Computed values

Q: What does DD-PBE0 on HSE06 geometries give for interstitial C in monoclinic ZrO2 [P21/c] (charge +1, spin 1/2, about C1 symmetry, nucleus: Zr with 7 O at 2.08 to 2.24 Å and 1 C at 2.39 Å, 2.39 Å from the atom with the most spin) (remark: this charge is never the stable one; the isotropic part lacks core polarization)?
A: The ⁹¹Zr anisotropic hyperfine coupling constant b (A∥ = a + 2b) is -5.74 MHz.